Task: estimate the HSE06 on r²SCAN geometries result for an In atom (bonded to 4 O; to 6 O without the defect; 2.31 Å from the defect) at an O vacancy holding one H (charge -1; as H on metal; the missing O was bonded to 3 In and 1 Ga; nearest metals Zn at 1.4 Å, In at 1.8 Å, In at 2.3 Å, Ga at 3.0 Å and Ga at 3.5 Å) in low-density a-InGaZnO4 model with ρ = 5.53 g·cm⁻³ (remark: such values missed their lab check, which had only other elements; a learned potential made the glass; metals trap two of the electrons, and in HSE06 such forms are almost never as stable as charge +1; includes a lasting rearrangement of the glass).
Answer: ¹¹⁵In nuclear quadrupole coupling constant (C_Q) -187 MHz